First-principles data

AlAg<sub>3</sub>Sr (Cmcm); DFT-r2SCAN; permittivity at 633 nm (ε1) -13; permittivity at 633 nm (ε2) 14